First-principles data

When W3RuS4 (space group P-1) is calculated with DFT (PBEsol), the bulk modulus B_0 is 170 GPa.

When ScHfTaO6 (space group P-31c) (-1.5% biaxial strain in the (0001) plane) is calculated with DFT (PBEsol), the strain energy E_s is 6.871 meV atom⁻¹ and the avg. in-plane stress (+ = tension) is -6.029 GPa.

When monoclinic LiLa₂RuO₆ (space group P2₁/c) is calculated with HSE06 hybrid DFT, the calculated bandgap energy is 2.27 eV.

When SnV2S6 (space group C2/m) (spins ferromagnetic) is calculated with DFT-LDA (remark: doubtful: the result may owe much to the strain of another method's geometry), the near-Fermi-level density of states (DOS, window half-width ≈ 0.4 eV) is 0.611 states/eV per atom.

When AgGa2PSe2 (space group I-4m2) (+1% biaxial strain in the (001) plane) is calculated with DFT (PBEsol), the calculated lowest direct bandgap is 0.164 eV.

When trigonal B₄NP₂As (space group P3m1) (external pressure of 10 GPa) is calculated with GFN1-xTB (tight binding), the atomic volume is 10.3 Å3/atom.

We ran DFT (PBEsol) on rhombohedral CuGePSe (space group R3m) ((101̄0) biaxial strain, ε = +1.5%) and found that its near-Fermi-level density of states (DOS, window half-width ≈ 0.2 eV) is 0.191 states/eV per atom, its ⟨v_F⟩ is 4.057 10⁵ m/s, its strain energy E_s is 3.324 meV atom⁻¹ and its avg. in-plane stress (+ = tension) is 1.754 GPa.

When orthorhombic ordered ZnSe₀.₅S₀.₅ (space group Pmc2₁) is calculated with HSE06 hybrid DFT, the calculated bandgap energy is 2.78 eV.

We ran v2-sregTM on rhombohedral Ba₂BiTaO₆ and found that its median of the optical transition energies is 6.566 eV.

We ran r2SCAN meta-GGA on monoclinic MoRu₆ (space group C2/m) and found that its cell length a is 8.554 Å, its b lattice parameter is 3.807 Å, its unit-cell parameter c is 6.035 Å, its density is 11.99 g/cc, its average nearest-neighbour interatomic distance is 2.675 Å and its β angle of the conventional unit cell is 98.09 deg.

When tetragonal VIrGe (space group P4̄2m) is calculated with r2SCAN meta-GGA, the near-Fermi-level density of states (DOS, window half-width ≈ 0.4 eV) is 0.286 states/eV per atom, the G_H is 70.93 GPa, the Hill Young's modulus E_H is 189.8 GPa, the C11 is 277.2 GPa, the C12 is 163.0 GPa and the C13 is 153.1 GPa.

We ran vdW-DF-cx on CuCdAlTe3 (space group Cm) and found that its conduction-band effective mass is 0.09 m_e.

We ran DFT (PBEsol) on monoclinic ordered Ba₀.₅Sr₀.₅Ge₂ (space group P2/m) (same cell size and shape as BaSrSi₄) and found that its near-Fermi-level density of states (DOS, window half-width ≈ 0.2 eV) is 0.120 states/eV per atom.

When Pb5SSe2Te2 (space group R-3m) (R-3m order with 14% unlike pairs) is calculated with DFT (PBEsol), the atomic volume is 29.7 Å3/atom.

We ran r2SCAN meta-GGA on tetragonal ordered MnSn₀.₅Ge₀.₅ (space group I4mm) ((001) biaxial strain, ε = +2%) and found that its near-Fermi-level density of states (DOS, window half-width ≈ 0.2 eV) is 0.742 states/eV per atom, its ⟨v_F⟩ is 1.340 10⁵ m/s, its strain energy E_s is 9.916 meV atom⁻¹ and its avg. in-plane stress (+ = tension) is 5.022 GPa.

When tetragonal Ir₃CuAl₄ (space group I4/mmm) (ordered I4/mmm structure with 42% unlike-atom pairs) is calculated with HSEsol (remark: doubtful: it includes the strain energy of another functional's geometry), the energy relative to the P4/mmm ordering is 8.859 meV atom⁻¹.

We ran DFT (PBEsol) on thortveitite-type indium disilicate (+1.6% [001] uniaxial strain, lateral dimensions fixed) and found that its conduction-band effective mass is 0.35 m_e.

We ran r2SCAN meta-GGA on trigonal CsGeO₆Cl (space group P312) (remark: doubtful: two programs disagree under PBEsol) and found that its density is 4.211 g/cc and its mean distance d_avg of the 6 nearest atoms from the Cl site is 1.691 Å.

We ran DFT (PBEsol) on monoclinic ScLaRu₂O₆ (space group C2/m) and found that its formation energy from the elements is -1.88 eV per atom.

We ran DSH+SOC on triclinic C₈H₂₀Cu₂I₂N₄S₄ (space group P1̄) ((010) biaxial strain, ε = +1.5%) and found that its calculated bandgap energy is 4.92 eV.

When cubic Cd₃PbSe₄ (space group Pm3̄m) is calculated with DFT-LDA, the atomic volume is 23.5 Å3/atom.

When S2As2O9 (space group P21/c) (at 1.5 GPa) is calculated with r2SCAN+D3(BJ) (remark: doubtful: two programs disagree under rVV10), the (V − V_0)/V_0 is -6.218 %.

When monoclinic LaYAg₃Zn (space group Cm) ((100) biaxial strain, ε = +1%) is calculated with r2SCAN meta-GGA, the calculated bandgap energy is 0.00 eV.

When MoRh2Ga (space group I4/mmm) is calculated with r2SCAN meta-GGA, the atomic volume is 14.2 Å3/atom.